Formula	Symmetry	Case	Theory	Remark	Defect formation enthalpy ΔHf [eV]
monoclinic CsKIn2I4	P2/m	neutral Cs antisite on the K site, vs. pure elements, 32 atoms/cell	DFT-r2SCAN	-	-0.18
LaScO3	P-6m2	neutral La vacancy, 45-atom cell, from the pure elements	DFT-PBEsol	-	8.85
tetragonal ZrGa2Al	I-4m2	neutral Zr monovacancy, vs. pure elements, 36 atoms/cell	DFT-r2SCAN	-	3.21
Ba4PBiO	I4mm	neutral Bi-on-P antisite, 35-atom cell, from the pure elements	mBEEF	doubtful: it includes the strain energy of another functional's geometry	0.31
monoclinic Mg5Rh6Sn	C2/m	neutral Rh monovacancy (next to 6 Mg and 2 Sn), vs. pure elements, 36 atoms/cell	DFT-HSE06	doubtful: it includes the strain energy of another functional's geometry	1.57
Sc6PtSn2	P31m	neutral Sc vacancy (14-fold site), 27-atom cell, from the pure elements	r²SCAN+SOC	doubtful: it includes the strain energy of another functional's geometry	2.23
tetragonal Sc2HfZr4Ti	P4/mmm	neutral Ti antisite on the Sc site (next to 4 Ti and 8 Zr), vs. pure elements, 32 atoms/cell	SevenNet-0 (machine-learned potential)	-	0.19
rhombohedral SrHgO2	R-3m	neutral Hg monovacancy, vs. pure elements, 28 atoms/cell	DFT-HSE06	doubtful: it includes the strain energy of another functional's geometry	3.26